At the LAK with a full core hole on r²SCAN geometries level, an O atom (neighbours Ga at 1.84 Å (which has 4 O), Ga at 1.89 Å (4 O), In at 2.20 Å (5 O); 2.44 Å from the defect) at an O vacancy (charge +2; the missing O was bonded to 3 Ga; nearest metals Ga at 2.1 Å, Ga at 2.6 Å, Ga at 2.7 Å, Ga at 3.1 Å and Ga at 3.4 Å) in non-crystalline In-Ga oxide of metal composition In:Ga = 1:5 (spectral broadening 1 eV, measured ZnO peak used as the energy calibration standard) (remark: such values missed their lab check; a learned potential made the glass; includes a lasting rearrangement of the glass) shows an O K-edge absorption onset at a cross section of 0.25 Mb of 532.49 eV, an O K-edge XAS centroid (528–548 eV) of 538.40 eV, a position of the 1st of 3 absorption peaks at the O K edge of 533.9 eV, an E_peak (O K-edge XAS, 2nd of 3 peaks) of 536.5 eV and an oxygen K-edge NEXAFS peak position (3rd peak out of 3) of 546.9 eV. At the DFT-HSE06 level, H interstitial within a freestanding 1T-HfSe2 monolayer (remark: the same atoms are lower as another defect; such sites, shapes and spins missed their lab check) shows a spin magnetic moment per supercell, charge state -1 of 0.0 μ_B, a nearest-neighbor H–Hf distance in charge state -1 of 2.06 Å and a q_Bader(H), charge state -1 of -0.53 e.